DFT results

Ni2(Se2O7)(SeO4) in Amm2, #38 / r2SCAN+U+rVV10 / bulk modulus B_0 56 GPa
Re4As6S3 in R3m / r2SCAN+rVV10 / total magnetic moment per atom 0.00 μB per atom
(001)-oriented NdMnTi2O6 surface in P42/nmc, #137 / DFT-r2SCAN / surface energy γ 1.40 J/m2
Li2BiSbSe4 in R-3m / r2SCAN+rVV10 / cell volume per atom 23.3 Å³/atom
Tl2Ti2O5 in C2/m, #12 / DFT-r2SCAN / rigidity modulus 23 GPa / Young's modulus (Y) 63 GPa
Li2LaGdNb20O32 in P1, #1 / DFT-r2SCAN / bulk modulus B_0 129 GPa
VMo2CrAl6Si2 in P1, #1 / DFT-r2SCAN / E_form -0.27 eV/atom
Nd2Ge3O9 in P-1 / DFT-HSE06 (remark: 4f levels left out) / calculated energy band gap 5.00 eV
4H-GaAs in P63mc, #186 / DFT (LDA) / rigidity modulus 46 GPa / Young's modulus (Y) 113 GPa; vs experiment: GaAs (F-43m): shear modulus = 47 GPa (polycrystal, 298 K), Young's modulus = 117 GPa
Heusler Co2TiSi / DFT-r2SCAN / maximum on-site magnetic moment 1.17 μ_B / saturation magnetization 0.50 T / unsigned degree of spin polarisation at E_F 100 % / FM stabilisation energy against the most favourable competing order 144 meV per magnetic atom; vs experiment: saturation moment per atom = 0.49 μB (L2_1)
YTaO4 in I41/amd / DFT-r2SCAN / total magnetic moment per atom 0.00 μB per atom
LiCu6O8 in P-1, #2 / DFT-r2SCAN / ρ 5.47 g/cc / decomposition energy (negative if stable) 51 meV per atom / cohesive energy (E_coh) 3.99 eV/atom / N(E_F) 0.18 per eV per atom
Mn3Pd2 in C2/m, #12 / RPBE (remark: on (510)) / potential of zero charge (RPBE) -0.36 V / C_dl (RPBE) 20.9 μF/cm²
Ca4Ni3Sc(P2O7)4 in P1, #1 / r2SCAN+U / E_form -2.71 eV/atom
NaHf2RuBi2 in P4/mmm / DFT-r2SCAN / cell volume per atom 23.0 Å³/atom
(102)-oriented ScInHfO5 surface in Pnma, #62 / DFT-r2SCAN / surface energy γ 0.86 J/m2